[DFT-HSE06] near-interface oxygen vacancy in a-HfO₂/a-Al₂O₃, 0.5 Å into the amorphous Al2O3 from interface 2, at a site bonded to 2 Al + 1 Hf (remark: one site in one model; a metastable level; the glass itself may hold the carrier; this method missed its lab check): (0/-1) charge transition level above the VBM of amorphous HfO₂ = 5.03 eV, depth of the (0/-1) defect level below the conduction band edge of amorphous HfO₂ = 0.52 eV, (0/-1) charge transition level above the VBM of amorphous Al₂O₃ = 4.81 eV, depth of the (0/-1) defect level below the conduction band edge of amorphous Al₂O₃ = 0.63 eV, (-1/-2) charge transition level above the VBM of amorphous HfO₂ = 4.89 eV, depth of the (-1/-2) defect level below the conduction band edge of amorphous HfO₂ = 0.67 eV
[r²SCAN+rVV10] amorphous Si3N4 with 4.3 NH2 and 4.3 NH per nm², (tert-butyl)(dimethylamino)dimethylsilane adsorbed, 1.16 nm² cell (remark: not checked against measurements; one patch of a glass that a learned potential made; the slab has a lower form): energy change on adsorption of the intact molecule (negative if bound) = -0.72 eV
[r²SCAN+rVV10] a-Al₂O₃ (7.2 OH/nm²), Ti atom (bonded to 4 Br, and to 2 O of the surface) of intact adsorbed TiBr4, coverage 0.90 per nm² (remark: one small patch, and a learned potential made the glass; the surface is metastable, as it has a lower form; partly dissociated, with a bond stretched by over 18%; a bond of the surface opens): length of the shortest titanium–bromine bond = 2.40 Å, maximum Ti–Br bond length = 2.85 Å, min. Ti-O bond length (to surface) = 1.97 Å, longest adsorbate–surface Ti–O bond = 2.04 Å, height above the topmost non-hydrogen atom of the adsorbate-free surface = 0.2 Å
[transition-state theory with Eckart tunneling on CCSD(T)//ωB97X-D3(BJ)] oxidative addition reaction RhCl(CO) + CH₄ → RhH(CH₃)Cl(CO) in the gas phase (remark: the same calculation in ωB97M-V missed its lab check on rates; needs a change of spin, so may be far slower; may be far slower at low pressure; its basis overbinds saddles with such heavy atoms, so the barrier is probably too low): common logarithm of the limiting high-pressure second-order rate constant in cm³/(molecule·s) at 100 °C via the singlet pathway = -10.5, common logarithm of the limiting high-pressure second-order rate constant in cm³/(molecule·s) at 200 °C via the singlet pathway = -10.8, common logarithm of the limiting high-pressure second-order rate constant in cm³/(molecule·s) at 300 °C via the singlet pathway = -11.0, common logarithm of the limiting high-pressure second-order rate constant in cm³/(molecule·s) at 400 °C via the singlet pathway = -11.1
[HSE06 (partly with r²SCAN force constants) + T-matrix and Boltzmann transport] zinc-blende BP in F4̄3m, magnesium-for-boron substitution, charge -1, no free-carrier scattering, 1e20 defects/cm³ (remark: the same calculation in r2SCAN missed its lab check on dopants that give free carriers): mean rate of pure mass-difference scattering of phonons by defects at 1.5 THz = 0.0065 ns⁻¹, mean rate of pure mass-difference scattering of phonons by defects at 2 THz = 0.021 ns⁻¹, mean rate of pure mass-difference scattering of phonons by defects at 3 THz = 0.12 ns⁻¹, mean rate of pure mass-difference scattering of phonons by defects at 4 THz = 0.44 ns⁻¹, mean rate of pure mass-difference scattering of phonons by defects at 6 THz = 4.4 ns⁻¹, mean rate of pure mass-difference scattering of phonons by defects at 8 THz = 16 ns⁻¹
[ωB97M-V/SMD//B3LYP-D4] the first intermediate in the aqueous cleavage of the Ge-O bond of Ge(OH)2F-OGe(OH)3 (a cluster model of GeO2) by HCl, 3 further explicit waters, etchant at 1 mol/L, its parts already together, associative path; at this point: adduct: WBI(Ge–O_leaving) = 0.71, q_IAO(central Ge) = 1.67 e, charge of the departing O atom in the intrinsic atomic orbital basis = -0.93 e, Wiberg index of the Ge–Cl bond just formed = 0.53
[rev-vdW-DF2//r²SCAN+rVV10] bare Ru(0001) slab, (1-ethyl-1,4-cyclohexadiene)(ethylbenzene)ruthenium adsorbed on a full inhibitor layer of butanethiol (bound by BuSH → C4H9S* + ½ H2; 5.7 per nm²), 1.57 nm² cell (remark: not checked against measurements): energy change on adsorption of the intact molecule (negative if bound) = -0.50 eV
[HSE06 on r²SCAN geometries] amorphous mixed oxide of indium, gallium and zinc in the atomic proportions 3:2:1, O atom (bonded to 2 In and 1 Ga; 2.63 Å from the defect) at interstitial H (charge -1; as H on metal; nearest metals Ga at 1.6 Å, In at 2.5 Å, In at 2.7 Å, Ga at 3.2 Å and Ga at 3.3 Å) (remark: such values missed their lab check; a learned potential made the glass; usually not the lowest form at this charge; includes a lasting rearrangement of the glass): ¹⁷O quadrupolar coupling constant C_Q = 6.75 MHz
[ωB97M-V//ωB97X-D3(BJ)] the gas-phase dissociation PtCp(OH)⁺ → PtCp + OH⁺ (remark: not checked against measurements): E_diss at 0 K = 9.47 eV
[DFT-HSE06] N_ad on free-standing ML 2H-MoS₂ (remark: the same atoms are lower as another defect; such sites, shapes and spins missed their lab check): h_N above the outer atomic plane (q = 0) = 1.49 Å, Q_B(N) at q = 0 = -1.04 e, μ_spin, net, at charge -1 = 0.0 μB, N–S bond length to the nearest neighbor (q = -1) = 1.47 Å, h_N above the outer atomic plane (q = -1) = 1.49 Å, Q_B(N) at q = -1 = -1.36 e
[r²SCAN+rVV10] amorphous Si4O5N2, one NO molecule, at one cell's lowest site, centred 2.89 Å from the nearest atom of the undisturbed glass, closest contact N to O 2.88 Å, at rest (remark: a learned potential made the glass; the search can miss sites where the gas takes an electron or reacts): largest harmonic wavenumber of the guest species with the host immobilized = 1970 cm-1, 2nd highest harmonic frequency from the guest-only partial Hessian = 170 cm-1, rigid-host harmonic frequency ω of guest mode 3 (in descending order of frequency) = 150 cm-1, 4th highest harmonic vibrational wavenumber of the guest in the rigid glass = 110 cm-1, 5th highest harmonic vibrational wavenumber of the guest in the rigid glass = 70 cm-1, 6th highest harmonic vibrational wavenumber of the guest in the rigid glass = 40 cm-1
[RPBE + harmonic transition-state theory on rescaled r²SCAN geometries and vibrations] Ta₂AlC in P6₃/mmc, Hᵢ diffusion, no tunneling, in the fastest direction, within the (001) plane, under 1 bar of H2, as if the solution stayed dilute and no compound formed (remark: not checked against measurements): base-10 logarithm of the permeability in atoms per meter per second at 100 °C = 5.7, base-10 logarithm of the permeability in atoms per meter per second at 400 °C = 11.6, base-10 logarithm of the permeability in atoms per meter per second at 800 °C = 14.4
[PBEsol on r²SCAN geometries] Ta2C in P-3m1, dissolved Ru, rich limits set by the pure elements or spontaneous vacancies, ignoring other compounds (remark: not checked against measurements; a lower, disordered structure isn't counted; this route is in doubt): equilibrium E_a for interstitial diffusion from the ground-state site, Ta-rich = 7.19 eV, equilibrium E_a for interstitial diffusion from the ground-state site, C-rich = 8.19 eV
[HSE06 on r²SCAN geometries] amorphous mixed oxide of indium, gallium and zinc in the atomic proportions 10:1:1, O atom (bonded to 4 In; to 3 In without the defect; 3.56 Å from the defect) at interstitial H (charge -1; as H on metal; nearest metals In at 1.8 Å, In at 1.8 Å, In at 3.2 Å, In at 3.3 Å and In at 3.5 Å) (remark: such values missed their lab check; a learned potential made the glass; usually not the lowest form at this charge; includes a lasting rearrangement of the glass): ¹⁷O quadrupolar coupling constant C_Q = -3.94 MHz
[r²SCAN-D4//ωB97X-D3(BJ)] the gas-phase dissociative electron attachment e⁻ + Hf(NEt2)3 → Hf(NEt2)2 + NEt2⁻ (remark: not checked against measurements): minimum energy thermochemically required for the reaction at 0 K = 3.52 eV
[HSE06 on r²SCAN geometries] amorphous gallium-zinc oxide (5:1 Ga:Zn), O atom (bonded to 3 Ga at 1.86 to 1.88 Å), defect-free, quenched sample 1 (remark: such values missed their lab check; a learned potential made the glass): ¹⁷O quadrupolar coupling constant C_Q = 5.74 MHz